tetragonal Tl4SeCl2 in No. 122, (301) surface plane by r2SCAN+rVV10 -> surface energy 0.31 J/m²